Computed values

amorphous In-Zn oxide (In:Zn = 2:1), O atom (neighbours Zn at 1.97 Å (which has 4 O), In at 2.15 Å (4 O), In at 2.22 Å (6 O), In at 2.34 Å (6 O); 2.69 Å from the defect) at an O vacancy (charge +2; the missing O was bonded to 3 In; nearest metals In at 2.0 Å, In at 2.5 Å, In at 3.4 Å, In at 3.5 Å and In at 3.7 Å), 1 eV broadening, energy scale calibrated to ZnO's measured peak
functional: LAK with a full core hole on r2SCAN geometries
remark: not checked against measurements; a learned potential made the glass
σ_peak (O K-edge absorption, 1st of 3 peaks): 1.02 Mb
maximum cross-section σ_max of O K-edge absorption peak 2 of 3: 0.71 Mb
O K-edge absorption cross section at the 3rd of 3 peaks: 0.52 Mb

4H-carborundum, complex of an As-on-Si substitution and a Cl-on-C substitution, ground-state configuration in each charge state
functional: DD-r2SCAN
remark: not checked against measurements
P_min (q = 0), lowest principal value of the elastic dipole tensor P_ij (P > 0 for expansion): 20.9 eV
middle principal value of the elastic dipole tensor P_ij at q = 0 (positive = expands the crystal): 25.8 eV
largest eigenvalue of the defect force-dipole tensor at charge 0 (positive when the defect expands the lattice): 26.9 eV

amorphous multicomponent oxide with In, Ga and Zn cations in a mole ratio of 1:1:2, O atom (bonded to 4 Zn; 3.08 Å from the defect) at an O vacancy (charge 0; the missing O was bonded to 2 Ga and 1 Zn; nearest metals Ga at 1.5 Å, Ga at 1.7 Å, Zn at 2.0 Å, Zn at 3.5 Å and Ga at 3.6 Å)
functional: LAK on r2SCAN geometries
remark: such values missed their lab check; a learned potential made the glass
C_Q (e²qQ/h) of ¹⁷O: 1.92 MHz

Si vacancy with added 3 H near the interface of SiO2 on the polar faces of 4H-SiC, depth 0.7 Å in the 4H-SiC, SiO2 on Si-face (0001), interface 1
functional: HSE06 hybrid DFT
remark: one site in one model; one charge is only metastable; the passivant doesn't stay bonded at the defect; the defect moves or rebonds away from this site; includes a wider rearrangement of the stack; its rebonding leaves an atom further out short of a bond; its depth differs with its charge; this method missed its lab check
(+5/+4) charge transition level above the VBM of 4H-SiC: -0.28 eV
(+4/+1) charge transition level above the VBM of 4H-SiC: -0.11 eV
(+3/+1) charge transition level above the VBM of 4H-SiC: -0.74 eV

interstitial O near the interface of orthorhombic Hf0.5Zr0.5O2(100) on amorphous Al2O3, 2.4 Å into the amorphous Al2O3 from interface 1, bonded to 4 Al at charge 0, bonded to 3 Al at charge -2, Fermi level at the VBM of orthorhombic Hf0.5Zr0.5O2, against O2 molecules
functional: r2SCAN meta-GGA
remark: one site in one model; not checked against measurements
defect formation energy in charge state 0: 0.84 eV

PtAl2 (Fm-3m), O at a vacancy of Pt near Pt on Al's site
functional: RPBE
remark: not checked against measurements
formation energy relative to that of interstitial O next to a vacancy of Al: -0.90 eV

Ru(0001), with a quarter layer of O in hcp hollows (2×2), band of the C-C stretch of CH bonded to two C and Pt (mixed with the bend of CH bonded to two C and Pt; C-C stretch of CH2 bonded to C and Ru; the 4th highest in wavenumber of 4 such; one mode per cell) at the reacting site after the step Pt(MeCp)Me3 → C9H15Pt* + H* (Pt(MeCp)Me3 dissociates at a C-H bond of the ring's methyl), 1.0 nm² cell
functional: DFT (PBEsol)
remark: the product may have lower forms
mean bond distance of the stretching bonds: 1.428 Å

the reaction Al(CH3)2Cl* → Al(CH3)Cl* + CH3* on Al-terminated D023-ZrAl3(110)
functional: optB88-vdW//rev-vdW-DF2
remark: the same calculation in rev-vdW-DF2 missed its lab check; no saddle, as the path falls straight to the products; the top lies below the separated reactants or products
E_max(proposed path) − E(adsorbed reactant): -0.06 eV
apparent barrier along the proposed path, referenced to the gas-phase reactant: -1.48 eV

amorphous multicomponent oxide with In, Ga and Zn cations in a mole ratio of 2:1:2, O atom (bonded to 2 In and 1 Zn; 3.12 Å from the defect) at an O vacancy with one H 3.5 Å away (charge -1; as H on metal; the missing O was bonded to 1 In, 1 Ga and 1 Zn; the metals nearest to the vacant site are Zn at 1.7 Å, In at 1.9 Å, In at 2.4 Å, Zn at 3.3 Å and In at 3.4 Å)
functional: r2SCAN meta-GGA
remark: such values missed their lab check; a learned potential made the glass; it may ionize in a larger cell; metals trap two of the electrons, and in HSE06 such forms are almost never as stable as charge +1
C_Q (e²qQ/h) of ¹⁷O: 3.04 MHz
electric field gradient asymmetry parameter: 0.54

reaction 5 MoO2Cl2(g) + 11/2 SiH3CH3(g) → Mo5Si3(s) + 5/2 SiCl4(g) + 11/2 CO(g) + 33/2 H2(g) + 9/4 O2(g)
functional: ωB97M-V with measured sublimation enthalpies and rev-vdW-DF2's formation energy of the solid
remark: this method missed its lab check
ΔH(298 K) of reaction: 4.80 eV

Si0.5Ge0.5(100)-(2×1), with one Cl on each dimer atom, etch step H(g) → H (on the site's neighbour Ge), with the surface's Si-Ge parted (the first reaction of H• near the Si-Ge back bond of (*Ge)2SiCl2; once the site has reacted with 1 Cl2), near the site: one Ge that starts bonded to Si at 2.37, Si at 2.39, Si at 2.42 and Ge at 2.47 Å, 1.22 nm² cell
functional: transition-state theory on HSE06-D3(BJ)//r2SCAN+rVV10
remark: this method missed its lab check on barriers; another bond may react more easily; includes the strain of a crowded layer; one random arrangement of the alloy; semilocal DFT tends to lower or remove radicals' barriers; the saddle may be that of another motion
common logarithm of the rate in s⁻¹ per empty site for crossing the barrier from the gas at 1 Torr and 25 °C: 3.8
common logarithm of the rate in s⁻¹ per empty site for crossing the barrier from the gas at 1 Torr and 250 °C: 4.4
common logarithm of the rate in s⁻¹ per empty site for crossing the barrier from the gas at 1 Torr and 600 °C: 4.8

Cr-doped monoclinic Hf0.5Zr0.5O2 (P21/c) with Cr on 18.8% of cation sites and charge-compensating vacancies on 4.69% of O sites, cell and ions relaxed to zero stress, single Hf13Zr13Cr6O61 SQS cell
functional: DFT-LDA
remark: not checked against measurements
calculated electronic band gap (counting any defect levels): 0.57 eV